Simulation summary

Task: estimate the anisotropic Eliashberg theory in PBEsol result for AuLuGe (space group No. 186).
Answer: Tc (aniso. Eliashberg) 0.0 K

Task: estimate the anisotropic Eliashberg theory in PBEsol result for NiAs-type TiSb (space group No. 194).
Answer: Tc (aniso. Eliashberg) 0.1 K

Q: What does anisotropic Eliashberg theory in PBEsol give for CoLi2H4 (space group No. 139)?
A: The Tc (aniso. Eliashberg) is 0.0 K.

Q: What does anisotropic Eliashberg theory in PBEsol give for Sr3Ra (space group No. 221)?
A: The Tc (aniso. Eliashberg) is 0.0 K.

Task: estimate the anisotropic Eliashberg theory in PBEsol result for Th2LaSb3 (space group No. 164).
Answer: Tc (aniso. Eliashberg) 0.0 K